Calculations on PaGeAs (I4/mmm) with DFT-r2SCAN yield a mean atomic volume of 21.7 Å3/atom.

Calculations on tricalcium divanadate (C2/m) with DFT-HSE06 yield a mean atomic volume of 13.1 Å3/atom.

Calculations on orthorhombic ZnSnN2 (Pna21) with DFT-HSE06 yield a formation energy of 0.02 eV/atom.

Calculations on LiPd$_{6}$As (P4/mmm) with DFT-r2SCAN yield a magnetic moment per atom of 0.00 μB per atom.

With DFT-r2SCAN, we obtain for Ti$_{5}$Al$_{2}$C$_{3}$ MAX phase a density of 4.16 g/cc, a decomposition energy (negative if stable) of 0 meV per atom, a cohesive energy E$_{c}$ of 6.19 eV/atom and a N(E$_{F}$) of 0.31 per eV per atom.

With r2SCAN, against HSE06's band edges, we obtain for Fe on Tm's site in BaTm2O4 (Cmcm) (remark: 4f levels left out) a donor level below the CBM of 2.91 eV, an acceptor transition level relative to the valence band maximum of 2.91 eV and an energy separation between the deepest defect level and the nearest band edge of 1.51 eV.

With DFT-HSE06, we obtain for LuBiTe$_{3}$ (R$\bar{3}$m) a theoretical lowest direct bandgap of 1.44 eV and a theoretical band gap with SOC of 0.13 eV.

With DFT-r2SCAN, we obtain for La4Pt2Bi (I-42d) an incompressibility of 32 GPa.

Calculations on strontium digermanide (Pnma) with r2SCAN+rVV10 yield a density of 4.85 g/cc, a decomposition energy (negative if stable) of 24 meV per atom and a cohesive energy E$_{c}$ of 3.93 eV/atom.

Calculations on DyOBr (R-3m) with DD-r2SCANH (remark: 4f levels left out) yield a difference between the lowest direct and fundamental band gaps (E$_{dir}$ − E$_{g}$) in DD-r2SCANH of 0.44 eV.

With DFT-r2SCAN, we obtain for a (112) slab of TaPd$_{6}$Zn (P4/mmm) a specific surface energy of 1.75 J/m^2.

With DFT-HSE06, we obtain for pyrochlore Lu$_{2}$V$_{2}$O$_{7}$ a mean atomic volume of 11.0 Å3/atom.

Calculations on a (10$\bar{1}$2) slab of La$_{3}$CuGeS$_{7}$ (P6$_{3}$) with DFT-r2SCAN (remark: may be polar) yield a specific surface energy of 0.72 J/m^2.

Calculations on ZnBeTe$_{2}$ (P$\bar{4}$m2) with derived from HSE06, and from the study of doping limits (r2SCAN+rVV10, against HSE06's band edges) yield a Fermi energy range ΔE$_{F}$ between the two doping limits of 2.51 eV.

Calculations on F$_{\mathrm{i}}$ in Ba$_{2}$Y$_{2}$O$_{5}$ (C2/m) with DFT-r2SCAN (remark: may include the filling of a band) yield a binding energy for single-F insertion of 2.23 eV.

Calculations on neutral V$_{\mathrm{Te}}$ in AgCu$_{2}$AsTe$_{4}$ (I$\bar{4}$2m) with DFT-r2SCAN yield a net moment change per monovacancy (ΔM$_{vac}$) of 0.00 Bohr magnetons.

With an optimally tuned hybrid (PBE-based), we obtain for CuCdGaS$_{3}$ (Cm) an optimally tuned short-range exact-exchange fraction of 26.2 % and a Wannier spread Ω of the orbital used for tuning of 0.79 Å².

Calculations on YNbN2 (R-3m) with DFT-r2SCAN yield an incompressibility of 242 GPa.

With r2SCAN+U, we obtain for ScCrTeO$_{6}$ (P321) a formation energy of -2.34 eV/atom.

With r2SCAN+rVV10, we obtain for a (221) slab of Pr$_{3}$GaO$_{6}$ (Cmc2$_{1}$) (remark: may be polar) a specific surface energy of 1.29 J/m^2.

With DFT-r2SCAN, we obtain for Pb$_{4}$TiO$_{6}$ (Cc) a shear modulus G of 16 GPa and an E-modulus of 41 GPa.

With DFT-r2SCAN, we obtain for YAG (yttrium aluminium garnet) (Ia$\bar{3}$d) a density of 4.55 g/cc, a decomposition energy (negative if stable) of -21 meV per atom and a cohesive energy E$_{c}$ of 6.80 eV/atom. Experiment gives Y3Al5O12 (Ia-3d) a density of 4.55 g/cm³ (garnet, specific gravity).

Calculations on K3SiS3 (C2/m) with DFT-r2SCAN yield a shear modulus G of 15 GPa and an E-modulus of 37 GPa.

With DFT (r2SCAN), we obtain for Sc$_{6}$IrO$_{12}$ (R$\bar{3}$) (start: r²SCAN) an E$_{g}$ (r2SCAN starting point of G0W0) of 0.95 eV.

Calculations on Ru$_{\mathrm{Si}}$ in MgZnSi$_{2}$As$_{4}$ (I$\bar{4}$) with r2SCAN, against HSE06's band edges yield a donor level below the CBM of 1.53 eV, an acceptor transition level relative to the valence band maximum of 1.37 eV and an energy separation between the deepest defect level and the nearest band edge of 0.44 eV.

With DFT-r2SCAN, we obtain for Co$_{4}$Ga$_{3}$Ge (R3) a magnetic moment per atom of 0.40 μB per atom.

Calculations on Ca2SiSe4 (Pnma) with r2SCANh yield a theoretical lowest direct bandgap of 3.50 eV, a theoretical band gap with SOC of 3.48 eV, a density of 3.55 g/cc and a decomposition energy (negative if stable) of -1 meV per atom.

With DFT-r2SCAN, we obtain for Ti$_{6}$C$_{2}$N (P4$_{2}$/mnm) a magnetic moment per atom of 0.00 μB per atom.

Calculations on Pd$_{9}$ZnSb$_{2}$ (P4/mmm) with DFT-r2SCAN yield a magnetic moment per atom of 0.00 μB per atom.

Calculations on PtN (F-43m) with DFT-r2SCAN yield a density of 13.05 g/cc, a cohesive energy E$_{c}$ of 4.08 eV/atom and a N(E$_{F}$) of 0.686 per eV per atom.

With DFT-PBEsol, we obtain for the (110) surface of Nb6RhAu (Pm-3) a specific surface energy of 2.82 J/m^2.

Calculations on Zr$_{5}$Sb$_{4}$ (P6$_{3}$/mcm) with DFT-r2SCAN yield a formation energy of -0.77 eV/atom.